First-principles data

| Formula | Space group | Case | lab value | Theory | Remark | Result |
|---|---|---|---|---|---|---|
| cubic Zn2Ge | Fd-3m | - | - | revPBE | - | density of states within about 0.2 eV of the Fermi level 0.353 states/eV per atom |
| antiperovskite AlTi3N | - | +1.5% biaxial strain in the (001) plane, other dimensions held | - | MACE-MPA-0 (machine-learned potential) | - | energy relative to the unstrained cell 6.532 meV/atom; mean in-plane stress, positive in tension 4.753 GPa |
| RbCl | Fm-3m | on the lattice of KCl | - | DFT-PBEsol | doubtful | hole mass (harmonic mean over directions) 1.323 m_e |
| cubic Sb2O3 | - | +0.5% biaxial strain in the (001) plane | unstrained Sb2O3 (orthorhombic, Pccn): optical gap 3.3 eV | HSE06@PBE | - | theoretical smallest direct gap 4.217 eV |
| orthorhombic Ni2Pt3CoFe2 | Cmmm | - | - | EAM (force field) | - | bulk modulus 196 GPa |
| MnZn4S5 | P3m1 | -2.4% biaxial strain in the (11-20) plane, other dimensions held | - | DFT-PBEsol | - | largest spin moment on one atom 4.415 μB |
| orthorhombic In3AuNi2Sr | Pmmn | - | - | DFT-PBE | - | formation energy -0.27 eV/atom |
| TiZr2 | P63/mmc | - | - | DFT (LDA) | - | density of states within about 0.4 eV of the Fermi level 2.074 states/eV per atom; spin polarisation near the Fermi level -1.10 %; largest spin moment on one atom 0.257 μB |